Computed values

amorphous Ge₅Te₇₀Se₂₅; r2SCAN+rVV10 (remark: a learned potential made the glass); density: 5.403 g/cm³; Young's modulus: 18.4 GPa; mean coordination: 2.28; mean bond length: 2.701 Å; formation energy: 0.0774 eV/atom
amorphous W₅₀B₃₉Ta₁₁; DFT (r2SCAN) (remark: a learned potential made the glass); density: 15.46 g/cm³; mean coordination: 11.3; mean bond length: 2.604 Å; formation energy: -0.0431 eV/atom